First-principles data

Formula & Space group & Theory & Result \\
\hline
RbLaSeTe & R3m & r2SCAN meta-GGA & hole mass (harmonic mean over directions) 0.626 m_e \\
Pd3Ga & No. 221 & HSE06 hybrid DFT & volume 14.7 Å³ per atom \\